DFT results

compound	case	functional	remark	result
gallium zinc oxide (amorphous, 2 Ga per 1 Zn)	Zn atom (bonded to 4 O; 3.51 Å from the defect) at an O vacancy (charge +2; the missing O was bonded to 2 Ga and 1 Zn; nearest metals Ga at 2.3 Å, Zn at 2.3 Å, Ga at 2.4 Å, Ga at 3.1 Å and Ga at 3.4 Å)	DFT (r2SCAN)	not checked against measurements; a learned potential made the glass; without the cell's charged background, about 0.2 eV higher per unit of positive charge; with the core hole its sign may differ	initial-state Zn 1s core-level shift (CLS) from the mean Zn binding energy in the defect-free film 0.08 eV; initial-state zinc 1s core-electron binding energy minus that of the same atom without the defect 0.12 eV
the gas-phase protolysis Ru(CH2CHCH2)2(cod) + CH3OH → Ru(CH2CHCH2)(CH3O)(cod) + CH3CHCH2	cod: 1,5-cyclooctadiene	ωB97M-V//ωB97X-D3(BJ)	this method missed its lab check on activation energies	ΔH‡ (298 K, singlet path, vs. separated reactants) 85.7 kJ/mol
indium gallium oxide (amorphous, 3 In per 1 Ga)	O atom (bonded to 3 In; 2.74 Å from the defect) at an O vacancy holding one H (charge +1; as H on metal; the missing O was bonded to 4 In; nearest metals In at 1.9 Å, In at 2.3 Å, In at 2.6 Å, In at 2.8 Å and In at 3.3 Å)	HSE06 on r2SCAN geometries	such values missed their lab check; a learned potential made the glass	C_Q(¹⁷O) 5.21 MHz
cleavage of the Sn–O bond by H₃PO₄ in water for the Sn(OH)₂F-OSn(OH)₃ cluster model of SnO₂	3 further explicit waters, etchant at 1 mol/L, a path on which the metal first binds the new group	ωB97M-V/C-PCM//B3LYP-D4	this method missed its lab check; no saddle was found, so a constrained structure stands in for it; includes the metal's uptake of water; the metal may hold too few waters; forms with a further bridge, which can be much lower, were left out	ΔG(separated reactants → TS2) for Sn–O bond cleavage with transfer of hydrogen at 25 °C -69.9 kJ/mol